compound  symmetry  theory  remark  formation enthalpy [eV/atom]
Y5PdCu4  P4/mmm  r2SCAN+D3(BJ)  -  -0.36
CaCu2In  Pmma, no. 51  PBEsol+D3(BJ)  doubtful: it includes the strain energy of another functional's geometry  -0.24